Compound; Symmetry; System; Functional; Remark; Result
a-SiO₂ with an OH site density of 4.1 sites/nm²; -; "reaction O-H* + HfCl4 → O-HfCl3* + HCl at a full inhibitor layer of CF3COOH (bound by CF3COOH + OH* → C2O2F3* + H2O; 3.4 per nm²), less one molecule per cell,, A = 1.45 nm², P = 10 Pa"; transition-state theory on rev-vdW-DF2//r²SCAN+rVV10; "not checked against measurements; one patch of a glass that a learned potential made; the slab has a lower form; with estimated vibrations"; "Arrhenius activation energy for reaction from the adsorbed state (250 °C) 0.48 eV; log10 of the forward rate constant from the adsorbed state (s⁻¹) at 250 °C 8.5; log10 of the reverse rate constant in s⁻¹ at 250 °C 12.2; log10 of the reaction probability per impingement at T = 250 °C -3.3"
a-InGaZnO (In:Ga:Zn = 2:1:1); -; "In atom (neighbours O at 2.07, 2.09, 2.19, 2.27 and 2.32 Å; nearest metal Ga at 2.97 Å; 2.39 Å from the defect) at an O vacancy holding one H (charge 0; as H on metal; the missing O was bonded to 3 In and 1 Zn; nearest metals In at 1.8 Å, Zn at 2.1 Å, In at 2.2 Å, In at 2.4 Å and Ga at 3.3 Å)"; DFT (r2SCAN); "a learned potential made the glass; it may ionize in a larger cell; this form is never the stable one in HSE06"; "s contribution to the local spin moment in the PAW sphere 0.062 electrons; np↑ − np↓ within the atomic PAW sphere 0.045 electrons; l = 2 spin population in the atom's PAW augmentation sphere 0.011 electrons"
gas-phase reaction Si(OiPr)4 + H2O → Si(OH)(OiPr)3 + iPrOH; -; -; ωB97M-V//PBE0-D3(BJ); not checked against measurements; "reaction enthalpy at 298 K 9.7 kJ/mol; ΔG (298 K, 1 bar) -6 kJ/mol; ΔG (500 K, 1 bar) -18 kJ/mol; ΔG (700 K, 1 bar) -32 kJ/mol"
amorphous InGaZnO4; -; "O atom (bonded to 2 Ga and 1 Zn; 2.94 Å from the defect) at an O vacancy holding one H (charge +1; as H on metal; the missing O was bonded to 1 In and 3 Ga; nearest metals Ga at 2.0 Å, Ga at 2.3 Å, Ga at 2.4 Å, In at 2.5 Å and Ga at 3.7 Å)"; DFT (r2SCAN); "such values missed their lab check; a learned potential made the glass"; "electric quadrupole coupling constant C_Q of the O-17 nucleus 5.25 MHz; asymmetry ηQ of the quadrupole coupling tensor 0.66"
gaseous Mo(iPr)Cl5; -; name: pentachloro(isopropyl)molybdenum; ωB97X-D3(BJ); -; zero-point energy 2.769 eV
monoclinic zirconia; -; F interstitial defect, charge -1, atom: Zr with 7 O at 2.07 to 2.36 Å and 1 F at 2.44 Å, 2.4 Å from the defect; DFT (r2SCAN); -; "ground-state Bader charge of Zr 2.67 e; change in Zr Bader charge relative to the perfect crystal 0.01 e"
O-covered Mo(110) (0.50 ML, threefold sites, 2×1); -; "C atom (bonded to 3 H and N; one of 3 alike) of intact adsorbed NMe3, adsorbed at an areal density of 0.89/nm²"; RPBE ΔSCF on r²SCAN+rVV10 geometries; its lab check passed, but had no case like this; C 1s binding energy (referenced to the Fermi level, calibrated to one measured line) 285.52 eV
slab of Si₀.₅Ge₀.₅(100)-(2×1) with each dimer atom's dangling bond saturated by one H and a further 1.6 O atoms adsorbed per nm²; -; reaction O(g) → O(surface), surface area of 1.23 nm² per cell; HSE06//r²SCAN+rVV10; "r2SCAN+rVV10 missed its lab check on metals; a rebuilt layer, which a real surface needn't reach; one random arrangement of the alloy"; integral reaction energy at this coverage, averaged from zero coverage -6.20 eV
gas-phase reaction YCl2(hmds) → YCl2 + hmds; -; hmds: bis(trimethylsilyl)amido; PBE0-D3(BJ); not checked against measurements; "bond dissociation energy at 298 K (as an enthalpy) 487.8 kJ/mol; ΔrS(298 K, 1 bar) 220 J/(mol K)"
an isolated pair of neutral H and Os atoms; -; lowest electronic state found, relative to the separate atoms; scalar-relativistic Hartree-Fock; "not checked against measurements; lacks spin-orbit coupling, which matters here"; "two-body interaction energy at 0.45 Å separation 181.2 eV; two-body interaction energy at 0.5 Å separation 133.0 eV; two-body interaction energy at 0.6 Å separation 74.04 eV; two-body interaction energy at 0.7 Å separation 42.52 eV; two-body interaction energy at 0.8 Å separation 24.75 eV; two-body interaction energy at 0.9 Å separation 14.27 eV"
gas-phase dissociative electron attachment e⁻ + GeMe2Cl → GeMeCl⁻ + CH3; -; -; CCSD(T)//ωB97X-D3(BJ); not checked against measurements; Eth (thermochemical, 0 K) 0.69 eV
Rh; Fm-3m; interstitial N, under 1 bar of N2, if no compound forms; PBEsol on rescaled r²SCAN geometries; the same calculation in r2SCAN missed its lab check on heats of solution; "common logarithm of the equilibrium N-to-host atom ratio in solid solution at 100 °C -25.2; common logarithm of the equilibrium N-to-host atom ratio in solid solution at 400 °C -15.9; common logarithm of the equilibrium N-to-host atom ratio in solid solution at 800 °C -11.5"
Ag; Fm-3m; Be on Ag's site at the intrinsic stacking fault on (111); r²SCAN (VASP); "this method missed its lab check; no larger than its uncertainty"; Δγ per 1% of sites (dilute random solution estimate) -0.2 mJ/m²
bare m-HfO₂(1̄11); -; reaction Hf(NMe2)4 → Hf(NMe2)3* + NMe2* (dissociative adsorption), A = 1.31 nm² per surface cell; ωB97M-V//r²SCAN+rVV10; "r2SCAN+rVV10 missed its lab check on barriers; a higher saddle may lie on the way; other bonds change too; the saddle covers only a later part of the step"; "activation energy from the adsorbed state 1.15 eV; saddle-point energy relative to the separated reactants -3.10 eV; Ea,rev 0.27 eV"
Cl/InP(110) with 1.4 Cl atoms nm⁻² adsorbed on the originally clean surface; -; surface area of 1.47 nm² per cell; HSE06//r²SCAN+rVV10; r2SCAN+rVV10 missed its lab check on level shifts; vacuum-level shift ΔE_vac from the unmodified surface, with the slab-interior potential as reference 0.44 eV
surface reaction SiHN(C(CH₃)(NCH₃))(CH₃)(ads) → Me-amd(ads) + SiH(ads) on Ru(0001); -; Me-amd: N,N'-dimethylacetamidinate; rev-vdW-DF2; -; "breaking N-Si bond distance at the TS 2.56 Å; imaginary frequency of the transition state (magnitude, rigid slab) 71 cm-1; transition-state net Bader charge of the adsorbate 0.12 e; E_ZPE(TS) − E_ZPE(IS) -0.01 eV"
Ni₂Si thermal ALD (NiCl₂ → SiH₂I₂) on Ni-terminated delta-Ni₂Si(100) (b < a < c); -; doses: 10 Pa for 2 s then 100 Pa for 10 s, with 5 s purges; a mean-field microkinetic model on optB88-vdW//rev-vdW-DF2 (worse than guessing on published processes); "this model missed its lab check; growth from the precursor alone may be false; some by-products' volatility is assumed; saturation is unsure, as dense layers rebuild the surface; self-limited growth, off the film's composition; the amount may depend on the film's assumed reach"; "net growth per cycle of nickel at a deposition temperature of 100 °C 18 atoms/nm²; net growth per cycle of silicon at a deposition temperature of 100 °C 36 atoms/nm²"
gas-phase reaction PF3 + H2O → PF2(OH) + HF; -; -; ωB97M-V//PBE0-D3(BJ); not checked against measurements; "reaction enthalpy at 298 K 18.8 kJ/mol; ΔG (298 K, 1 bar) 19 kJ/mol; ΔG (500 K, 1 bar) 18 kJ/mol; ΔG (700 K, 1 bar) 18 kJ/mol"
gas-phase reaction e + SiHCl₂ → SiCl₂ + H⁺ + 2e; -; -; PBE0-D3(BJ)//ωB97X-D3(BJ); not checked against measurements; Eth (thermochemical, 0 K) 15.70 eV
Rh2Si; Pnma; Cl on Rh's site, the 4c Rh site whose nearest neighbor is Si at 2.47 Å; RPBE; not checked against measurements; "ΔEf relative to the most stable Cl site (Rh-rich limit set by E_f = 0 for a native defect) 1.97 eV; ΔEf relative to the most stable Cl site (Si-rich limit set by E_f = 0 for a native defect) 0.00 eV; E_f − E_f,min for Cl sites at mid-range chemical potentials 0.02 eV"
gas-phase reaction Ge(OiPr)4 + HF → GeF(OiPr)3 + iPrOH; -; -; transition-state theory on PBE0-D3(BJ); "not checked against measurements; the barrier from the reactants' complex may be much higher"; "log10(k′/s⁻¹), with k′ the pseudo-first-order rate constant at 100 Pa co-reactant and 200 °C 0.3; log10(k′/s⁻¹), with k′ the pseudo-first-order rate constant at 100 Pa co-reactant and 300 °C 0.7; log10(k′/s⁻¹), with k′ the pseudo-first-order rate constant at 100 Pa co-reactant and 400 °C 1.0"
amorphous Si₃N₄ film surface with NH₂ and NH site densities of 4.3 and 4.3 nm⁻², respectively; -; "reaction N-H* + MoCp2H2 → N-MoH2(C5H5)* + CpH (MoCp2H2 = bis(cyclopentadienyl)dihydridomolybdenum) at a full inhibitor layer of acetylacetone (enol) (bound by Hacac + NH2* → C5H7O2* + NH3; 3.4 per nm²), less one molecule per cell,, A = 1.16 nm² per cell"; r²SCAN+rVV10; "not checked against measurements; a spectator ligand has slipped on or left its metal; its edge-sharing tetrahedra may be unusually reactive; one patch of a glass that a learned potential made; the slab has a lower form"; "ETS − E(separated reactants) 2.63 eV; activation barrier from the adsorbed state 3.38 eV; change in transition-state energy on inhibition, inhibited minus uninhibited, most favourable site on each surface 1.23 eV"
Si₃N₄/GaN (polar faces); -; "N atom (bonded to 1 H at 1.02 Å and 2 Si at 1.77 to 1.80 Å; 1.8 Å into the amorphous Si3N4 from the interface at the N face (000-1) of GaN) in a stack"; hybrid DFT (HSE06); one small model of the interface; ground-state IAO charge of N -1.00 e
the gas-phase ion-pair formation e⁻ + GeHEt2 → GeEt2⁺ + H⁻ + e⁻; -; -; r²SCAN-D4//ωB97X-D3(BJ); not checked against measurements; Eth (thermochemical, 0 K) 9.19 eV
the aqueous cleavage of the Si-N bond of SiF3-NH2 (a cluster model of silicon nitride) by H3PO4; -; 3 further explicit waters, etchant at 1 mol/L, associative path; B3LYP-D4/C-PCM; "this method missed its lab check; another path, with a much lower barrier, may be taken instead; ωB97M-V's Si-N barriers are far below those from measured etch rates"; ΔG at 25 °C from the lower to the upper of the two points defining the ωB97M-V barrier 70.7 kJ/mol
the gas-phase oxidative addition RhCl(CO)2 + Si2H6 → Rh(SiH3)2Cl(CO)2; -; -; transition-state theory with Eckart tunneling on CCSD(T)//ωB97X-D3(BJ); "the same calculation in ωB97M-V missed its lab check on rates; in ωB97M-V at 300 °C it's limited by collisions, so only an upper bound; overstated, as the saddle lies below the reactants; may be far slower at low pressure; its basis overbinds saddles with such heavy atoms, so the barrier is probably too low"; "log10 k at 100 °C (high-pressure limit, k in cm³ molecule⁻¹ s⁻¹) -9.5; log10 k at 200 °C (high-pressure limit, k in cm³ molecule⁻¹ s⁻¹) -9.4; log10 k at 300 °C (high-pressure limit, k in cm³ molecule⁻¹ s⁻¹) -9.5; log10 k at 400 °C (high-pressure limit, k in cm³ molecule⁻¹ s⁻¹) -9.8"
a single Au adatom on one layer of pseudomorphic Au on W(110); -; -; r²SCAN+rVV10; "not checked against measurements; the added element's arrangement is assumed"; "adatom migration barrier for hopping in the most favourable direction 0.300 eV; energy barrier for the exchange mechanism with a surface atom 0.733 eV"
4H-polytype SiC, (0001) surface with bilayer steps, remaining dangling bonds terminated by H; -; "reaction SiH2Cl* + H* → SiH2* + HCl(g) (elimination from an adsorbed fragment; the group's Cl leaves with the other site's H, and its Si atom bonds to that site) at an atom of a step's edge and a top atom bonded to it (C-SiH2Cl and Si-H), A = 2.62 nm² per surface cell"; r²SCAN+rVV10; not checked against measurements; "barrier height with respect to the start of the path 2.84 eV; reverse reaction barrier relative to the adsorbed product state 0.33 eV"
reaction Al(dmap)* → Al* + dmap* on Cu(111); -; dmap: 1-dimethylamino-2-propoxide; RPBE//rev-vdW-DF2; this method puts whole depositions too far uphill; reaction energy at infinite separation of the adsorbed species 2.62 eV
clean RuAl(110); -; "surface Al atom (bonded to 6 Ru and 3 Al, and to O of the adsorbate; 0.1 Å above the adsorbate-free surface's top heavy atom) beside reacted MoOCl4 (split into Cl3MoO (on Al and Ru) and Cl (on Al and Ru)), adsorbed at an areal density of 1.00/nm²"; PBEsol ΔSCF on r²SCAN+rVV10 geometries; "its lab check passed, but had no case like this; other products may be lower"; aluminum 2p3/2 core-electron binding energy shift (ΔCEBE) from the same level in the substrate 0.54 eV
HF attack on Ga(OH)₂(H₂O)–OSn(OH)₃ with rupture of the Ga–O bond in aqueous solution (molecular model of indium, gallium, zinc or tin oxides such as IGZO or ITO); -; pathway with the entering group first bound to the metal, at 1 M etchant with 3 more explicit waters; r²SCAN-D4/SMD//B3LYP-D4; "this method missed its lab check; the metal has fewer neighbors than in many solids, so may react far more easily than its film; the metal may hold too few waters; ωB97M-V's barriers on metals are below measured ones; forms with a further bridge, which can be much lower, were left out"; "ΔG‡(25 °C, largest rise from reactants or any earlier minimum) 44.1 kJ/mol; base-10 logarithm of the per-bond Eyring rate in s⁻¹ at 25 °C and an etchant concentration of 1 mol L⁻¹ 5.1"
In₂O₃ in the amorphous phase; -; "O atom (of a hydroxyl; neighbours In at 2.12 Å (which has 6 O), In at 2.31 Å (6 O); H at 0.988 Å; 0.99 Å from the defect) at interstitial H (charge -1; as a hydroxyl; nearest metals In at 2.6 Å, In at 2.6 Å, In at 2.8 Å, In at 2.9 Å and In at 3.0 Å)"; DFT (r2SCAN); "not checked against measurements; a learned potential made the glass; it may ionize in a larger cell; metals trap two of the electrons, and in HSE06 such forms are almost never as stable as charge +1; includes a lasting rearrangement of the glass; without the cell's charged background, about 0.2 eV higher per unit of positive charge; with the core hole its sign may differ"; "O 1s binding energy shift in the initial-state approximation, relative to the O mean in the pristine film 0.62 eV; initial-state chemical shift of the O 1s XPS binding energy from the same atom's defect-free value 0.65 eV"